defect chalcopyrite ZnGa2S4 (I-4) was studied in DFT (PBEsol) (remark: without LO-TO splitting), where its highest Γ-point phonon frequency equals 362 cm⁻¹. Within DFT (PBEsol), CaGa2 (R-3m) is found to have an average volume per atom of 24 Å3/atom. AlAs (aluminum arsenide) (-3.6% uniaxial strain along [110]) was studied in PBEsol+D3, where its harmonic average of the effective mass of holes over crystal directions equals 0.233 m_e. SiSn (No. 187) (-1.6% biaxial strain in the (0001) plane) was studied in GW (G0W0 from PBE), where its computed minimum direct band gap equals 0.765 eV. Within DFT (r2SCAN), BeF2 (P6222) is found to have a computed minimum direct band gap of 9.013 eV. NiCu2In (F-43m) was studied in DFT-LDA, where its density of electronic states g(E) within roughly 0.2 eV on either side of the Fermi level equals 0.412 states/eV per atom and its mean Fermi velocity ⟨v_F⟩ equals 8.349 10⁵ m/s. D022 TiAl3 (at 3 GPa) was studied in DFT (PBE), where its average volume per atom equals 16 Å3/atom. Within DFT (PBEsol), α-MoB2 (P6/mmm) is found to have a density of electronic states g(E) within roughly 0.2 eV on either side of the Fermi level of 0.486 states/eV per atom, a mean Fermi velocity ⟨v_F⟩ of 6.541 10⁵ m/s, a Drude plasma energy ħω_p averaged over directions of 8.338 eV, an ab-plane unscreened plasma frequency of 7.955 eV, a c-axis Drude plasma frequency of 9.054 eV and a ρ × λ (directional average) of 5.156 10⁻¹⁶ Ω m².